DFT results

Q: What does HSE06 give for BiC3LuN6 (space group R3, No. 146)?
A: The density is 4.633 g/cm³, the mean distance to the nearest neighbour is 1.410 Å, the lattice constant a is 6.475 Å, the lattice constant c is 14.93 Å and the mean distance from the Bi site to its 6 nearest neighbours is 2.494 Å.

Task: estimate the PBEsol result for CoMoNbTi (space group P4mm, No. 99).
Answer: density 8.423 g/cm³, mean distance to the nearest neighbour 2.651 Å, lattice constant a 3.107 Å, lattice constant c 6.039 Å and mean distance from the Nb site to its 14 nearest neighbours 2.846 Å

Q: What does r2SCAN give for Zn2CuGaSe4 (space group Amm2)?
A: The density is 5.362 g/cm³ and the mean distance to the nearest neighbour is 2.398 Å.

Q: What does PBEsol give for Os2Y (space group Fd-3m, No. 227)?
A: The density is 14.78 g/cm³, the mean distance to the nearest neighbour is 2.804 Å, the lattice constant a is 7.500 Å and the mean distance from the Y site to its 16 nearest neighbours is 3.144 Å.

Q: What does r2SCAN give for GePd3 (space group Fm-3m, No. 225)?
A: The density is 10.96 g/cm³, the mean distance to the nearest neighbour is 2.681 Å, the lattice constant a is 6.192 Å and the mean distance from the Ge site to its 8 nearest neighbours is 2.681 Å.

Q: What does r2SCAN give for Ag5Ni4 (space group I4/mmm, No. 139)?
A: The density is 9.995 g/cm³, the mean distance to the nearest neighbour is 2.608 Å, the lattice constant a is 2.859 Å, the lattice constant c is 31.46 Å and the mean distance from the Ni site to its first shell of neighbours is 2.546 Å.

Q: What does r2SCAN give for BaLi2Sb2Sr (space group P-3m1, No. 164)?
A: The density is 4.439 g/cm³, the mean distance to the nearest neighbour is 3.053 Å, the lattice constant a is 4.868 Å, the lattice constant c is 8.793 Å and the mean distance from the Li site to its 3 nearest neighbours is 2.813 Å.

Q: What does r2SCAN give for PbPt2Sc (space group Cmcm, No. 63)?
A: The density is 13.58 g/cm³, the mean distance to the nearest neighbour is 2.808 Å, the lattice constant a is 3.379 Å, the lattice constant b is 13.34 Å, the lattice constant c is 6.969 Å and the mean distance from the Pb site to its 9 nearest neighbours is 3.083 Å.

Q: What does r2SCAN give for Ag6BiPd3Sn2 (space group P3m1, No. 156)?
A: The density is 10.51 g/cm³, the mean distance to the nearest neighbour is 2.779 Å, the lattice constant a is 4.649 Å, the lattice constant c is 11.93 Å and the mean distance from the Pd site to its first shell of neighbours is 2.969 Å.

Task: estimate the r2SCAN result for Ba4NbNiO8 (space group Cmmm, No. 65).
Answer: density 6.370 g/cm³, mean distance to the nearest neighbour 2.190 Å, lattice constant a 5.732 Å, lattice constant b 13.20 Å, lattice constant c 5.713 Å and mean distance from the Nb site to its 6 nearest neighbours 1.998 Å

Q: What does r2SCAN give for NaSn2Te3 (space group Immm)?
A: The density is 5.733 g/cm³, the mean distance to the nearest neighbour is 3.098 Å, the lattice constant a is 4.386 Å, the lattice constant b is 6.231 Å, the lattice constant c is 13.63 Å and the mean distance from the Na site to its 6 nearest neighbours is 3.194 Å.

Q: What does r2SCAN give for Ge2Pd (space group C2/m, No. 12)?
A: The density is 7.942 g/cm³, the mean distance to the nearest neighbour is 2.548 Å, the lattice constant a is 8.561 Å, the lattice constant b is 3.869 Å, the lattice constant c is 7.463 Å and the β of the conventional cell is 121.6 °.